{"formula": "hydrogenated amorphous silicon-carbon alloy (a-SiC:H) with 42 at.% H (model composition Si40C44H60)", "case": "reaction Si-H + NH3 → Si-NH2 + H2 of one molecule with one Si-H bond, local environment of one 1.5 Å bond selected for low product-state energy: target Si linked to 1 H and 3 C, outgoing H to 1 Si", "xc": "r2SCAN+rVV10", "remark": "this method missed its lab check on reaction energies; the glass is a bond-switching model", "ΔE_rxn (vs. free molecule + empty glass, by-product removed to the gas phase, negative = favourable) [eV]": -0.41}
{"formula": "zinc-blende ZnS(110), with one H2S for each top Zn, a third of them split into SH and H", "case": "reaction S-H* + Hf(NMe2)4 → S-Hf(NMe2)3* + HNMe2 (first ligand exchange), 1.22 nm² simulation cell", "xc": "ωB97M-V//r2SCAN+rVV10", "remark": "r2SCAN+rVV10 missed its lab check on barriers; no saddle was found; the barrier from the intact adsorbed state is unknown; the reference surface relaxed to a lower form", "overall barrier height, largest energy difference between any state and a later, higher one, counting desorption [eV]": 0.78}
{"formula": "AlIr", "sg": "No. 221", "case": "isolated [111] wire in vacuum, 1.33 nm in diameter,, 54 atoms/cell, cell formula Al27Ir27", "xc": "PBEsol + non-self-consistent spin-orbit coupling on rescaled r2SCAN geometries", "remark": "functionals differ widely on its moments; its moments gain little, and may vanish with more k-points", "density of states at the Fermi level [states/(eV atom)]": 0.555}
{"formula": "reaction I2* → 2 I* on Ni-terminated δ-Ni2Si(100) (axes b < a < c)", "xc": "harmonic transition-state theory on rev-vdW-DF2", "remark": "this method missed its lab check on barriers; the saddle is mainly another motion than the bond's breaking; a reactant or product has no intact minimum", "log10 of the reverse rate coefficient in s⁻¹ per surface site at 300 °C, for unit coverages of the reacting species": -10.1}
{"formula": "reaction Mo(N(CH3)2)4* + O* → Mo(CH3NCH2)(N(CH3)2)3* + OH* on Mo(321)", "xc": "r2SCAN+rVV10//rev-vdW-DF2", "remark": "the same calculation in rev-vdW-DF2 missed its lab check", "activation energy Ea (reference: reactants adsorbed separately) [eV]": 1.08}
{"formula": "antiparallel HfSe2 homobilayer with the stacking sequence AbC CbA", "case": "-4% equibiaxial strain, bottom-up stacking notation, uppercase anions", "xc": "optB86b-vdW", "remark": "not checked against measurements; rough, as the gap is nearly or fully closed; sensitive to the choice of valence shells", "stacking energy with respect to AbC AcB [meV per unit cell]": 63.79, "perpendicular distance between facing atomic planes of neighbouring layers [Å]": 3.574}
{"formula": "amorphous SiO2 bearing 4.1 OH groups per square nanometer", "case": "N atom (in C2H7NSi; bonded to 2 C and Si) of the adsorbed product of the step O-H* + O-SiH(NMe2)2* → (O)2SiH(NMe2)* + HNMe2 (earlier: SiH(NMe2)3 binds at O-H and loses NMe2 as HNMe2), coverage = 0.69/nm2", "xc": "PBEsol ΔSCF on r2SCAN+rVV10 geometries", "remark": "its lab check passed, but had no case like this; one small patch, and a learned potential made the glass; the surface is metastable, as it has a lower form; the product may have lower forms", "N 1s BE (vs. E_vac of the adsorbate-free surface, one-point calibration to experiment) [eV]": 404.49}
{"formula": "gas-phase reaction Si2Cl6 + H2O → Si(SiCl3)Cl2(OH) + HCl", "xc": "PBE0-D3(BJ)", "transition-state imaginary wavenumber (magnitude) [1/cm]": 237, "O-H distance of the breaking bond at the TS [Å]": 1.071, "Si-Cl distance of the breaking bond at the TS [Å]": 2.597, "internuclear distance of the partially formed Cl-H bond in the activated complex [Å]": 1.722, "internuclear distance of the partially formed Si-O bond in the activated complex [Å]": 1.779}
{"formula": "native oxide of molybdenum, modeled as amorphous MoO3 with 4.1 OH per nm²", "case": "reaction O-H* + Hf(NO3)4 → O-Hf(NO3)3* + HNO3, 1.46 nm² periodic slab model", "xc": "ωB97M-V//r2SCAN+rVV10", "remark": "not checked against measurements; one patch of a glass that a learned potential made", "reaction energy with the products still adsorbed, referenced to the separated reactants [eV]": -0.32}
{"formula": "4H-SiC(0001) with 1 ML of H (one atop each surface Si)", "case": "Mo(CO)6 adsorbed, lateral cell area 0.98 nm², under 10 Pa of gas", "xc": "transition-state theory on r2SCAN+rVV10", "remark": "not checked against measurements; on the hexagonally stacked one of this polytype's two terraces", "log10 of the fractional coverage of physisorbed or chemisorbed intact molecules in equilibrium with the gas at 250 °C, not counting reactions": -10.5}
{"formula": "amorphous Al2O3 bearing 7.2 OH groups per square nanometer", "case": "surface Al atom (bonded to 5 O, and to F of the adsorbate; 2.0 Å below the adsorbate-free surface's top heavy atom) beside intact adsorbed CH3F, coverage = 0.90/nm2", "xc": "r2SCAN ΔSCF on r2SCAN+rVV10 geometries", "remark": "its lab check passed, but had no case like this; one small patch, and a learned potential made the glass; the surface is metastable, as it has a lower form", "Al 2p3/2 core-level shift with respect to the substrate line [eV]": 0.90, "ΔBE_initial(Al 2p3/2) vs. substrate peak [eV]": 0.69, "final-state relaxation term in BE(Al 2p3/2) − BE(substrate Al 2p3/2) [eV]": 0.21}
{"formula": "gaseous Ti(SH)2⁻", "case": "doublet, anion of: bis(sulfanyl)titanium", "xc": "PBE0-D3(BJ)//ωB97X-D3(BJ)", "remark": "a ground state's spin is unsure", "electronic energy of the quartet relative to the doublet [eV]": -0.05}
{"formula": "amorphous mixed oxide of indium, gallium and zinc in the atomic proportions 2:1:1", "case": "Zn atom (bonded to 4 O; 3.14 Å from the defect) at an O vacancy holding two H (charge 0; as two H on metals; the missing O was bonded to 2 In and 2 Zn; nearest metals Zn at 2.0 Å, In at 2.1 Å, In at 2.2 Å, Zn at 2.5 Å and Zn at 3.4 Å)", "xc": "DFT (r2SCAN)", "remark": "not checked against measurements; a learned potential made the glass; with the core hole its sign may differ", "initial-state Zn 1s core-level shift (CLS) from the mean Zn binding energy in the defect-free film [eV]": -0.11, "Zn 1s binding energy shift in the initial-state approximation, relative to the same atom without the defect [eV]": -0.15}
{"formula": "gas-phase dissociation AlH2(OtBu)⁺ → AlH(OtBu)⁺ (rearranged) + H", "xc": "ωB97M-V//ωB97X-D3(BJ)", "remark": "not checked against measurements", "energy of dissociation at 0 K [eV]": 0.82}
{"formula": "InGaZnO4", "sg": "P2/m", "case": "Al on Ga's site next to interstitial F, with its cations ordered, in its lowest form at each charge", "xc": "HSEsol", "remark": "the supercell may bias an open shell's anisotropy; not checked against measurements", "lowest principal value of the force dipole tensor at defect charge q = 0 (positive when it dilates the crystal) [eV]": 2.5, "second-largest principal component of the elastic dipole tensor for charge state 0 (positive if the defect expands the lattice) [eV]": 11.0, "maximum eigenvalue of the elastic dipole tensor Pij for q = 0 (positive = expansive) [eV]": 12.9}
{"formula": "AbC BaC-stacked antiparallel heterobilayer of PtSe2 on HfS2", "case": "stacking listed bottom to top, anions in uppercase, layers strained to a common in-plane lattice constant", "xc": "HSE06-D3(BJ) on r2SCAN+rVV10 geometries", "remark": "not checked against measurements", "potential step ΔV (upper minus lower vacuum) [mV]": -118.2}
{"formula": "m-HfO2", "case": "tungsten-hydrogen pair (W_Hf–H_i), most stable configuration of each charge state", "xc": "hybrid DFT (HSE06)", "remark": "the supercell may bias an open shell's anisotropy; not checked against measurements", "lowest principal value of the force dipole tensor at defect charge q = 0 (positive when it dilates the crystal) [eV]": -6.1, "second-largest principal component of the elastic dipole tensor for charge state 0 (positive if the defect expands the lattice) [eV]": -2.7, "maximum eigenvalue of the elastic dipole tensor Pij for q = 0 (positive = expansive) [eV]": -0.4}
{"formula": "Al2ILa2", "sg": "No. 194", "case": "relaxed using the r2SCAN functional", "xc": "PBEsol + Boltzmann transport with a constant mean free path", "remark": "the same calculation in r2SCAN missed its lab check; without dispersion, so weakly bound layers or chains may lie too far apart; the mean Hall coefficient's sign depends on the scattering that is assumed; so anisotropic that a polycrystal's value can lie far from the mean", "ordinary RH at 295 K (H ∥ a, low-field limit, negative if electron-like) [×10⁻¹⁰ m³/C]": 1.85, "weak-field ordinary Hall constant at 295 K for a c-axis field (positive if hole-like) [×10⁻¹⁰ m³/C]": -3.10, "ordinary RH at 295 K (low-field limit, directional average, negative if electron-like) [×10⁻¹⁰ m³/C]": 0.204}
{"formula": "tetragonal P42/nmc ZrO2 with Be substituting 3.12% of the cation sites and charge-compensating vacancies on 1.56% of the O sites", "case": "zero stress, one Zr31BeO63 special quasirandom structure (SQS)", "xc": "r2SCAN+rVV10", "remark": "not checked against measurements", "pseudocubic short-axis length [Å]": 5.078, "pseudocubic lattice parameter bpc, with apc ≤ bpc ≤ cpc [Å]": 5.080, "longest pseudocubic axis [Å]": 5.191}
{"formula": "Si2W", "sg": "No. 139", "case": "freestanding 0.68-nm-thick (110)-oriented thin film, 3 atomic layers thick, top surface covered by an ordered oxygen overlayer at 5.6 atoms nm⁻²", "xc": "DFT (r2SCAN)", "z(O) − z(highest film atom) [Å]": 1.10, "shortest O–Si adsorbate–substrate distance [Å]": 1.84, "shortest O–W adsorbate–substrate distance [Å]": 2.12}
{"formula": "single Si adatom on clean AlN(10-10)", "xc": "r2SCAN+rVV10", "remark": "not checked against measurements", "adsorption energy relative to the free atom (negative = bound) [eV]": -3.388}
{"formula": "an O vacancy near the interface of amorphous HfO2 on amorphous InGaZn4O7", "case": "5.1 Å into the amorphous InGaZn4O7 from interface 2, at a site bonded to 2 Ga + 2 Zn", "xc": "DFT (r2SCAN)", "remark": "one site in one model; one charge is only metastable; the defect moves or rebonds away from this site; a lower structure may be missing; the same calculation in HSE06 missed its lab check", "+2/+1 trap level above the valence band edge of amorphous InGaZn4O7 [eV]": 3.35}
{"formula": "hydroxyl-terminated monoclinic ZrO2(-111) with 4.5 bridging OH/nm², loaded with 1.5 HCl/nm²", "case": "in-plane supercell area: 1.33 nm2", "xc": "r2SCAN+rVV10", "remark": "a rebuilt layer, which a real surface needn't reach; from a provisional projection", "average Zr-O back-bond ICOHP before surface modification (bonds that stay intact, surface Zr that receives 1 added Cl) [eV]": -3.87, "mean ICOHP of the intact Zr–O back bonds after modification, for surface Zr bonded to 1 added Cl [eV]": -4.01}
{"formula": "B-doped InAs (F-43m, 6.25% of In sites substituted, 1.1×10²¹ cm⁻³)", "case": "periodic dopant array, charge state q = 0, cell fixed to the undoped r2SCAN+rVV10 lattice, no SOC", "xc": "TASK on r2SCAN geometries", "remark": "the same calculation in HSE06 missed its lab check", "theoretical doped-minus-undoped band gap difference using the host-like band edges [eV]": -0.251}